[r2SCAN] SnCdSeTe (Pm), in the SnGeSeTe lattice: electronic DOS in a window of about ±0.2 eV centered on the Fermi energy = 0.166 states/eV per atom, Fermi-surface average of vF = 6.369 10⁵ m/s
[rSCAN] MgMnSi (P4/nmm) (remark: not the ground state): electronic DOS in a window of about ±0.2 eV centered on the Fermi energy = 0.518 states/eV per atom, spin polarization near the Fermi level = -25.80 %, maximum spin magnetic moment on a single atom = 2.543 μ_B
[r2SCAN] Nb6NiGa (Pm-3): electronic DOS in a window of about ±0.2 eV centered on the Fermi energy = 1.365 states/eV per atom
[HSE06] YRhC2 (Amm2), uniaxially strained by +2% along [010], zero transverse strain: electronic DOS in a window of about ±0.2 eV centered on the Fermi energy = 0.116 states/eV per atom, strain energy Es = 5.854 meV per atom, longitudinal stress in uniaxial tension (+) or compression (−) = 6.962 GPa
[vdW-DF-C09] VZrCN (P4/nmm): electronic DOS in a window of about ±0.2 eV centered on the Fermi energy = 0.466 states/eV per atom
[HSE03] Au4Ag2ZnCd (I4/mmm), uniaxially strained by +3% along [110], zero transverse strain: electronic DOS in a window of about ±0.2 eV centered on the Fermi energy = 0.237 states/eV per atom, strain energy Es = 6.663 meV per atom, longitudinal stress in uniaxial tension (+) or compression (−) = 3.811 GPa
[LAK] Ru2InSn (P4/mmm): electronic DOS in a window of about ±0.2 eV centered on the Fermi energy = 0.333 states/eV per atom
[LDA] δ-AuSn (P6_3/mmc), under uniaxial strain of -0.5% in the [11-20] direction: electronic DOS in a window of about ±0.2 eV centered on the Fermi energy = 0.327 states/eV per atom, Fermi-surface average of vF = 11.44 10⁵ m/s
[SCAN+rVV10] Ta2S5 (Cmmm): electronic DOS in a window of about ±0.2 eV centered on the Fermi energy = 0.497 states/eV per atom
[BLYP] HfIn (P2_1/m), in the NbIn lattice: electronic DOS in a window of about ±0.2 eV centered on the Fermi energy = 0.817 states/eV per atom, Fermi-surface average of vF = 3.362 10⁵ m/s
[HSE06] MoRh2Zn (I4/mmm), in the TaRh2Zn lattice: electronic DOS in a window of about ±0.2 eV centered on the Fermi energy = 0.580 states/eV per atom, Fermi-surface average of vF = 3.274 10⁵ m/s
[r2SCAN] ZrCo3B (Pm-3m): electronic DOS in a window of about ±0.2 eV centered on the Fermi energy = 0.296 states/eV per atom